Calculated properties

Calculations on NaYTl2Cl6 (R-3) with r2SCAN yield a theoretical minimum direct energy gap of 4.633 eV. With HSE06, we obtain for neutral antisite palladium on the iron sublattice in WFePd6 (P4/mmm) (pure-element reservoirs, 32-atom supercell) (remark: doubtful: it includes the strain energy of another functional's geometry) a defect formation energy of -0.93 eV. With optB88-vdW, we obtain for the (0 1 0) surface of K2Cd3SnP4 (Cm) (8.6 Å thick film) an E_vac − E_VBM of 4.34 eV. With PBEsol, we obtain for the (0 1 0) surface of ordered Hg0.4Zn0.6Se0.8Te0.2 (R3m) (8.4 Å thick film) an electron affinity of 4.38 eV. With HSE06, we obtain for the (0 1 0) surface of BaSn2Te3 (C2/c) (9.9 Å thick film) a mean nearest-neighbour distance of 3.194 angstrom, a slab thickness between the outermost nuclei of 6.748 angstrom and a minimum distance between any two atoms of 3.066 angstrom. With PBEsol, we obtain for ordered Hf0.75Zr0.25O2 (P-42m) (remark: doubtful: the cell and its end members may not have kept one structure) a mixing energy relative to ZrO2 and HfO2 in the P4/nbm structure of 0.767 meV per atom. With PBEsol, we obtain for the (0 1 0) surface of Zr5C4N (Immm) (9.3 Å thick film) a DOS within ~0.2 eV of E_F of 0.241 states/eV per atom. Calculations on bromine replacing tellurium (site 4 of 4) in ordered GaTe0.5Se0.125S0.375 (Pm) (substituted fraction x = 1/8) with r2SCAN+D3(BJ) yield a substitution energy E_sub of 0.49 eV. Calculations on a two-dimensional (2D) nanosheet of CrGaSe3 (Cmc2_1) (thickness 1 layer) with rVV10 yield an E_vac − E_VBM of 5.69 eV. Calculations on the (0 1 0) surface of ordered Rb0.5Na2.5As (Immm) (8.9 Å thick film) with r2SCAN+D3(BJ) yield a theoretical minimum direct energy gap of 0.523 eV. Calculations on the (0 0 1) surface of HfCrP (Pnma) (3.7 Å thick film) with r2SCAN yield a DOS within ~0.2 eV of E_F of 0.723 states/eV per atom, a spin polarization around the Fermi energy of -13.84 % and a maximum local spin moment of 1.749 Bohr magnetons. With PBEsol, we obtain for Pb substituting for Al in TiAl2 (I4/mmm) (1 in 18) a substitution energy E_sub of 1.50 eV. Calculations on a neutral strontium-site vacancy (20-fold site) in Sr3Pd8Au (C2/m) (pure-element reservoirs, 36-atom supercell) with r2SCAN yield a defect formation energy of 4.11 eV. Calculations on gallium replacing niobium in LaNbO4 (I4_1/a) (substituted fraction x = 1/8) with PBEsol yield a net spin magnetisation per cell of 2 Bohr magnetons and a maximum local spin moment of 0.271 Bohr magnetons. With r2SCAN, we obtain for antimony replacing germanium in pyrochlore Lu2Ge2O7 (substituted fraction x = 1/8) an a of 9.905 angstrom, an average bond length at the dopant site (6 nearest neighbors) of 2.070 angstrom and an atomic volume change ΔΩ/Ω_0 of 2.786 %. Calculations on Hf3Se4 (C2/m) with HISS yield a theoretical VBM–CBM gap of 0.00 eV. With PET-OMat-S (machine-learned potential), we obtain for a neutral sulfur interstitial in Hf3PtS4Te4 (P2/m) (pure-element reservoirs, 24-atom supercell) (remark: doubtful: it includes the strain energy of another functional's geometry) a defect formation energy of -0.11 eV. With LDA, we obtain for Zr3Pd2Zn (P4mm) a DOS within ~0.4 eV of E_F of 0.814 states/eV per atom. With r2SCAN, we obtain for Ag8In3 (C2/m) a mean atomic volume of 18.5 A^3/atom. Calculations on the (0 0 1) surface of V8Mo3 (C2/m) (11.3 Å thick film) with r2SCAN yield a DOS within ~0.2 eV of E_F of 1.146 states/eV per atom. With MACE-MPA-0 (machine-learned potential), we obtain for MnCoGa (I4mm) a mean atomic volume of 12.6 A^3/atom. With HSE12s+SOC, we obtain for TaMoW2B2 (Cmmm) a DOS within ~0.4 eV of E_F of 0.321 states/eV per atom. Calculations on Se substituting for C in V2AlC MAX phase (P63/mmc) (1 in 8) with LDA yield a DOS within ~0.4 eV of E_F of 0.645 states/eV per atom. Calculations on Cd substituting for Cu in PdCuSn4 (Fmmm) (1 in 4) with PET-MAD-S 1.6 (machine-learned potential) yield a substitution energy E_sub of 0.11 eV. Calculations on CsAu2As (Cmcm) with MACE-MPA-0+D3(BJ) (machine-learned potential) yield a bulk elastic modulus of 21 GPa. Calculations on a neutral Cu-on-S antisite in CuS2 (R-3m) (24-atom cell, Cu-rich) with PBEsol yield a defect formation energy of 0.81 eV. Calculations on calcium replacing copper (site 1 of 2) in famatinite-type Cu3AsSe4 (substituted fraction x = 1/12) with HSE06 (remark: doubtful: it includes the strain energy of another functional's geometry) yield a substitution energy E_sub of -2.35 eV. With PBEsol, we obtain for the (1 1 0) surface of Pd8ZnIn2 (C2/m) (11.7 Å thick film) a surface energy σ of 1.72 J/m². With r2SCAN, we obtain for chromium replacing silver in Ag2O3 (Fdd2) (substituted fraction x = 1/12) an a of 10.54 angstrom, a lattice parameter c of 3.625 angstrom and an atomic volume change ΔΩ/Ω_0 of -0.669 %. Calculations on ScPdNiSi3 (C2/m) with r2SCAN yield a DOS within ~0.4 eV of E_F of 0.368 states/eV per atom. With HSE06, we obtain for silicon replacing phosphorus (site 1 of 4) in Ga5AlP6 (Pmm2) (substituted fraction x = 1/12) a substitution energy E_sub of 2.66 eV. Calculations on Zn substituting for Al (site 1 of 2) in Ga4Al2N3P3 (P2) (1 in 8) with SevenNet-l3i5 (machine-learned potential) yield a substitution energy E_sub of 1.36 eV.